A C atom (in C2H5Zn; bonded to 2 H, C and Zn) of reacted ZnEt2 (split into C2H5Zn (on N) and C2H5 (on Si)) on clean β-Si3N4(10-10) surface (coverage 0.76 × 10¹⁴ cm⁻²) was studied in PBEsol ΔSCF on r²SCAN+rVV10 geometries (remark: its lab check passed, but had no case like this; other products may be lower), where its C 1s binding energy (referenced to the vacuum level of the adsorbate-free surface, calibrated to one measured line) equals 289.16 eV.

Within PBEsol ΔSCF on r²SCAN+rVV10 geometries, a C atom (in a molecule with no bond to the surface; bonded to H and 2 C; one of 5 alike) of intact adsorbed PhSH on hydroxylated α-Al2O3(0001), with 15.3 bridging OH per nm² (coverage 0.73 per nm²) (remark: its lab check passed, but had no case like this) is found to have a C 1s binding energy (referenced to the vacuum level of the adsorbate-free surface, calibrated to one measured line) of 289.43 eV.